Simulation summary

compound  system  theory  remark  net spin on all the Ge atoms [electrons]  net spin on all the La atoms [electrons]  net spin on all the O atoms [electrons]
A-type lanthanum oxide  lanthanum-site germanium complexed with the oxygen self-interstitial, charge state 0, total spin 1/2, approximate point group C1  PBEsol on HSE06 geometries  this charge is never the stable one  0.00  0.01  0.99